Crystal	Symmetry	System	Theory	Remark	Result
4H-SiC	-	Mg_Si–V_Si complex, 4H polytype, charge +1, spin 3/2, on the quasi-cubic site of Si and the quasi-cubic site of Si, about C1 symmetry, nucleus: Si with 4 C at 1.85 to 1.90 Å, 1.85 Å from the atom with the most spin	DD-PBE0 on HSE06 geometries	a state with opposed spins is lower; the ground state is unsure	atomic spin population (Voronoi partitioning) 0.017 electrons
diamond cubic Si	No. 227	Te_Si, charge +1, spin 1/2, about Td symmetry, nucleus: Si with 4 Si at 2.36 Å, 4.26 Å from the atom with the most spin, mean of 12 alike	DD-PBE0 on HSE06 geometries	probably depends on the cell's size; sensitive to the k-mesh	atomic spin population (Voronoi partitioning) 0.002 electrons
monoclinic HfO2	P21/c	Ti on Hf's site next to a vacancy of O, charge -2, spin 1, on the O site with 4 Hf at a mean 2.20 Å, about C1 symmetry, nucleus: Hf with 7 O at 2.08 to 2.27 Å, 3.39 Å from the atom with the most spin	hybrid DFT (HSE06)	-	atomic spin population (Voronoi partitioning) 0.006 electrons; integrated d spin density inside the atomic PAW sphere 0.005 electrons
α-quartz SiO2	-	N_O–N_O complex, charge -1, spin 1/2, about C1 symmetry, nucleus: Si with 2 N at 1.64 to 1.67 Å and 2 O at 1.65 Å, 1.67 Å from the atom with the most spin	r²SCAN on HSE06 geometries	HSE06, which gave the structure, may spread the hole too far	atomic spin population (Voronoi partitioning) -0.018 electrons
zinc-blende GaP	F-43m	vacancy of Ga next to a vacancy of P, charge -1, spin 1/2, about Cs symmetry, nucleus: Ga with 3 P at 2.31 to 2.32 Å, 4.21 Å from the atom with the most spin	PBEsol on HSE06 geometries	this charge is never the stable one	atomic spin population (Voronoi partitioning) 0.149 electrons
wurtzite GaN	P63mc	Fe on Ga's site, charge -1, spin 2, about Cs symmetry, nucleus: Fe with 4 N at 2.03 to 2.06 Å, part of the defect and with the most spin	DD-PBE0 on HSE06 geometries	-	atomic spin population (Voronoi partitioning) 3.599 electrons
beta-Si3N4	-	Ta_i, charge +3, spin 1, about S6 symmetry, nucleus: Si with 4 N at 1.69 to 1.78 Å, 2.86 Å from the atom with the most spin, mean of 6 alike	r²SCAN on HSE06 geometries	-	atomic spin population (Voronoi partitioning) 0.017 electrons
zinc-blende SiGe	-	P_Ge–V_Si complex, an ordered alloy, charge 0, spin 1/2, about Cs symmetry, nucleus: P with 3 Si at 2.30 Å, part of the defect, 3.86 Å from the atom with the most spin	DD-PBE0 on HSE06 geometries	-	atomic spin population (Voronoi partitioning) 0.010 electrons
α-Al2O3	-	Si_Al–H_i complex, charge -1, spin 1/2, about C3 symmetry, nucleus: Si with 1 H at 1.41 Å and 3 O at 1.80 Å, part of the defect and with the most spin	r²SCAN on HSE06 geometries	-	atomic spin population (Voronoi partitioning) 0.562 electrons
cubic Y2O3	-	V_O, charge -1, spin 1/2, about C1 symmetry, nucleus: Y with 6 O at 2.25 to 2.34 Å, 3.85 Å from the atom with the most spin	PBEsol on HSE06 geometries	-	atomic spin population (Voronoi partitioning) 0.073 electrons
diamond (C)	-	As_C, charge 0, spin 1/2, about C3v symmetry, nucleus: C with 3 C at 1.52 Å and 1 As at 1.79 Å, 1.79 Å from the atom with the most spin	r²SCAN on HSE06 geometries	the cell is far too small for this state	atomic spin population (Voronoi partitioning) 0.025 electrons
β-Ga2O3	C2/m	P on O's site, charge 0, spin 1/2, on the O site with 3 Ga at a mean 1.91 Å, about Cs symmetry, nucleus: P with 3 Ga at 2.20 to 2.28 Å, part of the defect and with the most spin	hybrid DFT (HSE06)	this charge is never the stable one	atomic spin population (Voronoi partitioning) 0.666 electrons; s-orbital spin population in the atom's PAW sphere 0.024 electrons; p-projected spin magnetization within the atom's PAW sphere 0.378 electrons; integrated d spin density inside the atomic PAW sphere -0.001 electrons